Calculated properties

When PrAc2RhO7 in Cmcm, #63 is calculated with r2SCAN meta-GGA (remark: 4f moments left out; the magnetic order is undecided), the net magnetic moment is 0.2 μB per atom.
We ran r²SCAN+rVV10 on the (150) facet of YPdSi2 in Cmcm, #63 and found that its work function is 4.2 eV.
When the (001) facet of CaCu2Ga8 in I4/mmm, #139 is calculated with r2SCAN meta-GGA, the surface energy is 0.9 J/m².
When Y3AgCuAuTe6 in P1 is calculated with Boltzmann equation in r²SCAN, the mean width of the phonons, as a share of their frequency, at 300 K by the Boltzmann equation in r2SCAN is 8.34 %.